DFT results

DFT (r2SCAN) predicts that Ir2Rh9Pt (space group P4/mmm) has a lattice parameter a of 3.817 Å and a c lattice constant of 11.47 Å. DFT (r2SCAN) predicts that an As(Te) center (site 2 of 2) in ordered GeSe0.25Te0.75 (space group Cm) (substituted fraction x = 1/9) has a lattice parameter a of 11.93 Å, a unit-cell parameter b of 8.076 Å, a c lattice constant of 4.353 Å, a mean dopant–neighbour distance over the 6 closest atoms of 2.834 Å and a change in cell volume per atom of -3.125 %.